Computed values

Within r2SCAN meta-GGA, the (010) surface of YSc4O (Cmcm) (terminated by Y over Sc) is found to have an E_surf of 1.39 J/m^2.

Within r2SCAN+rVV10, the (010) surface of Eu2CdAs2 (Cmc21) (ending in Eu over As) is found to have an E_surf of 0.95 J/m^2.

The (100) surface of YRuB2 (Pnma) (ending in Ru over 2 B) was studied in r2SCAN meta-GGA, where its E_surf equals 2.24 J/m^2.

The (100) surface of Eu2Ge (Pnma) (ending in Eu over Eu) was studied in r2SCAN meta-GGA, where its E_surf equals 0.80 J/m^2.

Within r2SCAN meta-GGA, the (001) surface of Sc4Se3S2 (C2/m) (terminated by S over Sc) is found to have an E_surf of 0.58 J/m^2.

Within r2SCAN meta-GGA, the (001) surface of YPdAl2 (Cmcm) (terminated by Al over YPd) is found to have an E_surf of 1.73 J/m^2.

Within r2SCAN meta-GGA, the (101) surface of NdAg2Ge2 (I4/mmm) (ending in half a plane of Nd over Ag) is found to have an E_surf of 1.16 J/m^2.

The (001) surface of HfNiGe (Pnma) (terminated by Ni over Ge) was studied in r2SCAN meta-GGA, where its E_surf equals 2.19 J/m^2.

Within r2SCAN+rVV10, the (001) surface of RhBi3 (Pnma) (terminated by Bi over Bi and Bi) is found to have an E_surf of 0.39 J/m^2.

Within r2SCAN meta-GGA, the (111) surface of B1 ScS (terminated by a half-occupied layer of Sc over S) is found to have an E_surf of 1.49 J/m^2.

Within r2SCAN+U, the (010) surface of Na2NiCrF7 (Imma) (terminated by a half-occupied layer of NaNiF over 2 F) is found to have an E_surf of 0.85 J/m^2.

Within r2SCAN+rVV10, the (001) surface of YPSe3S (P-1) (terminated by Se over SeS) is found to have an E_surf of 0.13 J/m^2.

Within r2SCAN meta-GGA, the (100) surface of LaAu (Pnma) (terminated by Au over La) is found to have an E_surf of 0.97 J/m^2.

The (103) surface of CaMn2P2 (I4/mmm) (ending in Mn over P) was studied in r2SCAN meta-GGA, where its E_surf equals 0.70 J/m^2.

Within r2SCAN meta-GGA, the (301) surface of CoNi8 (I4/mmm) (ending in CoNi8 over CoNi8) is found to have an E_surf of 2.18 J/m^2.

Within r2SCAN meta-GGA, the (10-11) surface of Lu2CoAl3 (P63/mmc) (ending in half a plane of Co over Al) is found to have an E_surf of 1.68 J/m^2.